Calculated properties

Compound; Space group; Case; Method; Remark; Result
α-cristobalite SiO2(101) with 4.9 single silanols per nm²; -; band of the antisymmetric C-H stretch of CH2 bonded to two C (2 modes per cell) at the reacting site after the step O-H* + Ir(MeCp)(chd) → O-Ir(chd)* + MeCpH (chd = 1,3-cyclohexadiene), 1.6 nm² cell; r2SCAN+rVV10; the product may have lower forms; "mean length of the stretching bonds 1.093 Å; Cartesian force constant between the bond's two atoms (along the bond) 29.7 eV/Å²"
amorphous In-Ga-Zn-O (In:Ga:Zn = 1:1:4); -; "Zn atom (bonded to 4 O; 3.41 Å from the defect) at interstitial H (charge +1; as a hydroxyl; nearest metals Zn at 2.4 Å, In at 2.5 Å, Zn at 2.5 Å, In at 2.6 Å and Zn at 2.7 Å)"; HSE06 on r2SCAN geometries; "such values missed their lab check; a learned potential made the glass; includes a lasting rearrangement of the glass"; quadrupole coupling C_Q of ⁶⁷Zn -9.1 MHz
alpha-Al2O3; R-3c; Te on O's site, net spin 0 μB at charge 0 and 1 μB at charge -1; r²SCAN; "one charge is never the lowest (negative U); one vibration describes it poorly; one charge would lose its carrier to a band; from an extrapolated curve; such values missed their lab check"; Huang Rhys factor (charge -1, from the geometry of charge 0) 92
amorphous indium-gallium oxide (1:1 In:Ga); -; "O atom (bonded to 2 In and 1 Ga; to 1 In and 2 Ga without the defect; 3.84 Å from the defect) at an O vacancy holding one H (charge -1; as H on metal; the missing O was bonded to 3 In and 1 Ga; nearest metals Ga at 1.9 Å, In at 2.4 Å, In at 2.6 Å, In at 2.7 Å and In at 3.1 Å)"; r²SCAN; "such values missed their lab check; a learned potential made the glass; it may ionize in a larger cell; metals trap two of the electrons, and in HSE06 such forms are almost never as stable as charge +1; includes a lasting rearrangement of the glass"; "quadrupole coupling C_Q of ¹⁷O 4.90 MHz; field-gradient asymmetry η 0.44"
diamond-cubic germanium; No. 227; V_Ge-P_Ge complex, at the measured lattice, charge 0, spin 1/2, about Cs symmetry, nucleus: P with 3 Ge at 2.38 Å, part of the defect, 3.75 Å from the atom with the most spin; HSE06; "probably depends on the cell's size; sensitive to the k-mesh; rough, as it's sensitive to the k-mesh; the isotropic part lacks core polarization"; "principal ³¹P hyperfine value (smallest in size) 1.27 MHz; principal ³¹P hyperfine value (middle in size) 1.48 MHz; principal ³¹P hyperfine value (largest in size) 2.56 MHz"
amorphous Ga-Zn oxide (Ga:Zn = 2:1); -; Ga atom (bonded to 4 O at 1.82 to 1.91 Å) (the higher in coupling of 2 such), defect-free, quenched sample 8; HSE06 on r2SCAN geometries; "such values missed their lab check; a learned potential made the glass"; quadrupole coupling C_Q of ⁷¹Ga 19.3 MHz
rutile (titanium dioxide); -; Ni_Ti, charge +1, spin 1/2, about C1 symmetry, nucleus: O with 3 Ti at 1.89 to 2.05 Å, 2.78 Å from the atom with the most spin, mean of 2 alike; HSE06; "this charge is never the stable one; the ground state is unsure"; "isotropic ¹⁷O hyperfine coupling a -4.49 MHz; axial ¹⁷O hyperfine coupling b (A∥ = a + 2b) -3.93 MHz; quadrupole coupling eQVzz/h of ¹⁷O 1.72 MHz; field-gradient asymmetry η 0.85; net spin on the atom (in its Voronoi cell) 0.021 electrons; net s spin on the atom (in its PAW sphere) 0.001 electrons"
gaseous Sn(Me-amd)2; -; name: bis(N,N'-dimethylacetamidinato)tin; r2SCAN-D4//ωB97X-D3(BJ); not checked against measurements; "vertical ionization energy 6.70 eV; adiabatic ionization energy 6.51 eV"
the reaction CHCHCHCHC* → CCHCHCHC* + H* on Pt(111); -; -; harmonic transition-state theory on rev-vdW-DF2; this method missed its lab check on barriers; "log10 of the forward rate constant in s⁻¹ (200 °C) 8.5; log10 of the forward rate constant in s⁻¹ (300 °C) 9.4; log10 of the forward rate constant in s⁻¹ (400 °C) 10.1; log10 of the backward rate constant in s⁻¹ (300 °C, per site at unit coverages) 5.7"
HZO; No. 7; N_O, O position, neighbour shell 2 Hf + 1 Zr averaging 2.11 Å, spin moment 1 μB at q = +2, 0 μB at q = +1, metastable at q = +1; HISS; this method missed its lab check; "transition level above valence band (+2/+1) 2.80 eV; transition level below conduction band (+2/+1) 3.70 eV"
ferroelectric lithium niobate; No. 161; Pt_Li; r2SCAN with HSE06 band edges; "a charge may not be stable; the carriers may be the host's own; a further charge may be stable"; lowest stable charge -2 e
hexagonal Al1 N1 Ti2; No. 194; MAX phase, shear system (0001)[2-1-10], all other stress components held at zero; PBEsol; -; "true shear stress (at 15.1% shear strain) 13.6 GPa; true shear stress (at 15.8% shear strain) 13.6 GPa; true shear stress (at 16.6% shear strain) 13.4 GPa; true shear stress (at 17.5% shear strain) 13.0 GPa"
sulfur vacancy with an added hydrogen atom near the interface of amorphous SiO2 deposited on monolayer MoS2; -; 1.5 Å from interface 1 in monolayer MoS2; HSE06+D3(BJ); "one site in one model; this method missed its lab check"; isotropic Mo-95 hyperfine coupling of the atom with the most spin (charge state 0) 47.7 MHz
hexagonal Al1 C1 Ti2; No. 194; Ir_i; PBEsol on r2SCAN geometries; not checked against measurements; solution energy (against bulk Ir) -0.17 eV
initially bare (110) surface of rutile GeO2 after exchanging 3.7 oxygen atoms per square nanometer for 2 bromine atoms apiece; -; removal of one surface atom as GeBr4(g), 1.07 nm^2 surface supercell; r2SCAN+rVV10; "not checked against measurements; a rebuilt layer, which a real surface needn't reach; an upper bound; sensitive to the slab's thickness; this coverage is unstable against its neighbours, or a lower structure was missed"; removal energy (at the easiest site found, with any ligands taken from the surface) 1.07 eV
S at a subsurface interstitial site of the Si/Ti-terminated Ti5Si3(0001) surface; -; S: 2.1 at./nm², strongest-binding site ≤ 2.15 Å deep; rev-vdW-DF2; this method missed its lab check on pure metals; "absorption energy (S taken from gaseous H2S minus H2, negative if exothermic) -3.05 eV; energy relative to S on the surface 0.13 eV"
individual niobium atom on otherwise adsorbate-free NiSi(010) (Pnma indexing, smallest lattice constant b); -; -; rev-vdW-DF2; "the same calculation in r2SCAN+rVV10 missed its lab check on barriers; the adatom is only metastable, as it can enter the surface; probably depends on the cell's size; the thin slab distorts; the surface is metastable, as it has a lower form"; hopping diffusion barrier in the second easiest direction 2.495 eV
substitutional F at the O site in a-InGaZnO with In:Ga:Zn = 1:1:2; -; fourfold O site in the pristine host, with Ga at 1.90 Å, Zn at 2.08 and 2.25 Å, and In at 2.09 Å; HSE06; "a learned potential made the glass; not checked against measurements; one site in one model; includes a lasting rearrangement of the glass"; Fermi level, counted upwards from the conduction band minimum, at which the ion takes two electrons and parts into a neutral O vacancy and a distant ion (charge +1) -0.13 eV
cubic cobalt disilicide; No. 225; (111) cleavage through a layer of substitutional B on Si sites, CaF2-type structure, B areal density 2.05 nm⁻² or 1 per 4 in-plane primitive cells, neutral supercell, cut between layers spaced 1.53 Å, Si outermost on both faces; r2SCAN+rVV10 on r2SCAN geometries; not checked against measurements; "change in the relaxed work of separation per B atom (its segregation energy from the crystal to the new surface, negative if it embrittles) -0.53 eV; relative change in the relaxed work of separation (from the pure crystal's) -4.5 %; relaxed work of separation (both faces together) 3.67 J/m²"
wurtzite AlN co-doped with Mg (16.7% of cation sites) and Ge (16.7% of cation sites); -; zero stress, one Al32Mg8Ge8N48 special quasirandom structure (SQS); HSE06 on r2SCAN+rVV10 geometries; this method missed its lab check; calculated band gap (counting any defect levels) 3.54 eV
clean Ru(0001); -; "C atom (bonded to H and 2 C, and to Ru of the surface; C-C 1.43 to 1.46 Å, C-surface Ru 2.22 Å) of intact adsorbed Ru(acac)3, areal coverage of 0.63 per square nanometer"; r2SCAN on r2SCAN+rVV10 geometries; partly dissociated, with a bond stretched by over 18%; "Bader charge of C (ground state) -0.17 e; Bader charge of C (with the core hole, counting its charge) -1.22 e; adsorbate's gain of Bader electrons with the core hole (which overstates the charge transfer) 0.78"
gaseous La(SiH3)Cl2; -; name: dichloro(silyl)lanthanum; binary-encounter-Bethe (BEB) theory on G0W0 levels//ωB97X-D3(BJ); not checked against measurements; "total electron-impact ionization cross section at 70 eV 18.0 Å²; total electron-impact ionization cross section at 100 eV 16.8 Å²; total electron-impact ionization cross section at 200 eV 12.5 Å²; total electron-impact ionization cross section at 500 eV 7.00 Å²; total electron-impact ionization cross section at 1000 eV 4.16 Å²"
amorphous indium-gallium oxide (2:1 In:Ga); -; "O atom (bonded to 3 In and 1 Ga; to 4 In and 1 Ga without the defect; 3.13 Å from the defect) at interstitial H (charge -1; as H on metal; nearest metals In at 1.8 Å, In at 1.9 Å, In at 2.9 Å, In at 3.0 Å and Ga at 3.7 Å)"; LAK on r2SCAN geometries; "such values missed their lab check; a learned potential made the glass; usually not the lowest form at this charge"; quadrupole coupling C_Q of ¹⁷O 1.83 MHz
the reaction Mo(CH3C(O)CC(CH3)O)(acac)* → Mo(acac)* + CH3C(O)CC(CH3)O* on Mo(110) precovered with 11.4 O per nm²; -; 1.75 nm² cell, acac: acetylacetonate; harmonic transition-state theory on RPBE//rev-vdW-DF2; "the layer has a lower arrangement that the search missed; the layer rearranges into a higher form than its reference, and a lower one may exist; the barrier may be too low, as DFT didn't follow the whole path"; log10 of the backward rate constant in s⁻¹ (300 °C, per site at unit coverages) -16.4
4H-silicon carbide; -; Zn_Si, Si_h site, net magnetic moment 1 μB when the charge is -1 and 0 μB when it is -2; r²SCAN; "from an extrapolated curve; such barriers missed their lab check, and real ones can be far lower"; classical capture barrier from the configuration-coordinate curves (hole capture at charge -2) 1.08 eV
fluorinated (111) surface of cubic bixbyite In2O3, 3.4 F atoms/nm²; -; ligand transfer F* + AlCl(CH3)2 → CH3* + AlFCl(CH3), which hands CH3 to a top In atom (originally bonded to 3 O and 3 F), 1.78 nm^2 surface supercell; HSE06-D3(BJ)//r2SCAN+rVV10; "r2SCAN+rVV10 missed its lab check on barriers; a higher saddle may lie on the way; the barrier may be largely the molecule's release from another site; the reagent may bind far more strongly at the surface's O"; "activation barrier (from the adsorbed state) 1.77 eV; overall barrier (largest rise from any state to a later one, desorption included) 3.11 eV"
rearranged, initially bare monoclinic ZrO2(001) surface in which 8.4 O atoms per nm² have each been replaced by 2 F; -; 1.07 nm^2 surface supercell; rev-vdW-DF2//r2SCAN+rVV10; a rebuilt layer, which a real surface needn't reach; shift of the vacuum level from the unmodified surface (against the potential deep in the slab) 1.29 eV
amorphous In-Ga-Zn-O (In:Ga:Zn = 3:1:1); -; "Ga atom (bonded to 4 O; 2.61 Å from the defect) at interstitial H (charge -1; as a hydroxyl; nearest metals Zn at 2.4 Å, In at 2.6 Å, Ga at 2.6 Å, In at 2.7 Å and In at 2.9 Å)"; r²SCAN; "not checked against measurements; a learned potential made the glass; metals trap two of the electrons, and in HSE06 such forms are almost never as stable as charge +1; includes a lasting rearrangement of the glass; without the cell's charged background, about 0.2 eV higher per unit of positive charge; with the core hole its sign may differ"; "initial-state Ga 1s binding-energy shift (relative to its element's mean in the defect-free film) -0.16 eV; initial-state Ga 1s binding-energy shift (relative to the same atom without the defect) 0.13 eV"
Ge dangling bond backed by two Si and one Ge near the interface of SiO2 on relaxed Si0.5Ge0.5(001); -; 0.5 Å into the Si0.5Ge0.5 from interface 2, total charge 0, reaction: Ge-H + HCl → Ge-Cl + H2; r²SCAN; "one path at one site in one model; not checked against measurements"; "energy of the transition state relative to the neutral passivated site alone and HCl in the gas 1.60 eV; energy of the final state relative to the neutral passivated site alone and HCl in the gas 0.49 eV; reaction energy from separated reactants to separated products -0.17 eV"
Ir(111), with a quarter layer of O in fcc hollows (2×2); -; "Ru atom (in C7H9Ru; bonded to 5 C, and to O and 3 Ir of the surface) of the adsorbed product of the step Ru(EtCp)2 → Ru(EtCp)* + EtCp*, coverage 0.98 per nm²"; r2SCAN ΔSCF on r2SCAN+rVV10 geometries; "its lab check passed, but had no case like this; its calibration, in a metal, may not carry over; the product may have lower forms; less sure for a transition metal in a compound"; core-level Ru 3d5/2 binding energy (from the Fermi level, calibrated to one measured line) 279.98 eV
GeSe in non-crystalline form; -; reaction Ge-Ge + HCl → Ge-Cl + H-Ge of one molecule with one Ge-Ge bond, molecule next to the bond, unreacted, typical Ge–Ge bond of 2.47 Å (attacked Ge: 2 Se, 2 Ge, leaving Ge: 2 Se, 2 Ge at 91°, 102°, 151° to the bond); r2SCAN+rVV10; a learned potential made the glass; "distance from the attacked Ge to the leaving Ge 2.46 Å; distance from the attacked Ge to the molecule's Cl 5.17 Å; distance from the molecule's Cl to the transferred H 1.30 Å; distance from the leaving Ge to the transferred H 4.24 Å"
V_O+2F near the interface of a-HfO2 on a-SiO2 (model 2); -; depth in a-HfO2 = 1.0 Å, relative to interface 1; HSE06; "one site in one model; a lower structure may be missing; not checked against measurements"; "binding energy (positive if bound) relative to 2 free F atoms (Fermi level at the VBM of amorphous HfO2) 4.54 eV; binding energy (positive if bound) relative to 2 free F atoms (Fermi level at mid-gap of amorphous HfO2) 10.09 eV"